Computed values

pristine (1̄11) facet of m-HfO₂, surface Hf atom (bonded to 6 O, and to O of the adsorbate; 1.3 Å below the adsorbate-free surface's top heavy atom) beside intact adsorbed CF3COOH, coverage = 0.76/nm2 by PBEsol ΔSCF on r2SCAN+rVV10 geometries (remark: its lab check passed, but had no case like this; at best metastable, as a reacted form is lower; a bond of the surface opens; less sure for a transition metal in a compound) → core-level Hf 4f7/2 binding-energy shift (relative to the substrate's own line) 0.13 eV
am-SiO₂ with a surface F concentration of 4.1 at./nm², Hf atom (bonded to 3 N and 5 C, and to O of the surface) of intact adsorbed HfCp(NMe2)3, coverage = 0.69/nm2 by PBEsol ΔSCF on r2SCAN+rVV10 geometries (remark: not checked against measurements; one small patch, and a learned potential made the glass; the surface is metastable, as it has a lower form; less sure for a transition metal in a compound) → core-level Hf 4f7/2 binding-energy shift (relative to Hf bonded to 3 N and 5 C in gaseous HfCp(NMe2)3) 1.15 eV